{"compound": "hexagonal Sn3Fe2Ti3", "space_group": "P-62m", "method": "r²SCAN", "colour CIELAB (L*)": 78, "colour CIELAB (a*)": -2, "colour CIELAB (b*)": 2, "colour CIELAB (C*)": 3}
{"compound": "triclinic Pr8B7Cl7", "space_group": "P-1", "method": "r²SCAN", "colour CIELAB (L*)": 63, "colour CIELAB (a*)": 0.00, "colour CIELAB (b*)": 1, "colour CIELAB (C*)": 1}
{"compound": "V4CuAlC2", "space_group": "P-6m2", "method": "r²SCAN", "colour CIELAB (L*)": 75, "colour CIELAB (a*)": -1, "colour CIELAB (b*)": -1, "colour CIELAB (C*)": 1}
{"compound": "Sc6MgIn", "space_group": "P4/mmm", "method": "r²SCAN", "colour CIELAB (L*)": 76, "colour CIELAB (a*)": 7, "colour CIELAB (b*)": 12, "colour CIELAB (C*)": 13}
{"compound": "monoclinic Au9Mg2", "space_group": "C2/m", "method": "r²SCAN", "colour CIELAB (L*)": 88, "colour CIELAB (a*)": 0.00, "colour CIELAB (b*)": 22, "colour CIELAB (C*)": 22}
{"compound": "Ba3Au2Ga2", "space_group": "Immm", "method": "r²SCAN", "colour CIELAB (L*)": 78, "colour CIELAB (a*)": 1, "colour CIELAB (b*)": 7, "colour CIELAB (C*)": 7}
{"compound": "Sc2Ru5B2Sb", "space_group": "P4/mbm", "method": "r²SCAN", "colour CIELAB (L*)": 72, "colour CIELAB (a*)": 0.00, "colour CIELAB (b*)": -5, "colour CIELAB (C*)": 5}
{"compound": "Y2RhPt3Ga4", "space_group": "P-4m2", "method": "r²SCAN", "colour CIELAB (L*)": 78, "colour CIELAB (a*)": 1, "colour CIELAB (b*)": 5, "colour CIELAB (C*)": 5}
{"compound": "tetragonal Mg2SrBaGe2", "space_group": "P4mm", "method": "r²SCAN", "colour CIELAB (L*)": 77, "colour CIELAB (a*)": -3, "colour CIELAB (b*)": 1, "colour CIELAB (C*)": 3}
{"compound": "orthorhombic Pd2MgSi", "space_group": "Pnma", "method": "r²SCAN", "colour CIELAB (L*)": 78, "colour CIELAB (a*)": 2, "colour CIELAB (b*)": 4, "colour CIELAB (C*)": 5}
{"compound": "NiGa2Al6", "space_group": "P-62m", "method": "r²SCAN", "colour CIELAB (L*)": 87, "colour CIELAB (a*)": 3, "colour CIELAB (b*)": -2, "colour CIELAB (C*)": 4}
{"compound": "monoclinic MgK2Br6", "space_group": "C2/m", "method": "r²SCAN+rVV10", "colour CIELAB (L*)": 66, "colour CIELAB (a*)": 0.00, "colour CIELAB (b*)": 1, "colour CIELAB (C*)": 1}
{"compound": "tetragonal AlNi9Zr2", "space_group": "P4/mmm", "method": "r²SCAN", "colour CIELAB (L*)": 82, "colour CIELAB (a*)": 3, "colour CIELAB (b*)": 1, "colour CIELAB (C*)": 3}
{"compound": "tetragonal AuBaTe2", "space_group": "I-42d", "method": "r²SCAN+rVV10", "colour CIELAB (L*)": 62, "colour CIELAB (a*)": -3, "colour CIELAB (b*)": 1, "colour CIELAB (C*)": 3}
{"compound": "Y2PdSn4", "space_group": "Amm2", "method": "r²SCAN", "colour CIELAB (L*)": 79, "colour CIELAB (a*)": -1, "colour CIELAB (b*)": 4, "colour CIELAB (C*)": 4}
{"compound": "tetragonal La4Sb2Te", "space_group": "I-42d", "method": "r²SCAN+rVV10", "colour CIELAB (L*)": 57, "colour CIELAB (a*)": 0.00, "colour CIELAB (b*)": -10, "colour CIELAB (C*)": 10}